Task: estimate the LDA (VWN) result for PdCoNi intermetallic in P-6m2.
Answer: net moment 0.96 μB per atom

Q: What does PBE give for Co4MgGe (cobalt magnesium germanide) in P-6m2 (at 15 GPa) (remark: doubtful)?
A: The net moment is 0.51 μB per atom.

Q: What does PBEsol give for Co2PtNi intermetallic in Pmmm?
A: The net moment is 1.18 μB per atom.

Task: estimate the PBE result for Ta3V7P6 (tantalum vanadium phosphide) in P-62m.
Answer: net moment 0.00 μB per atom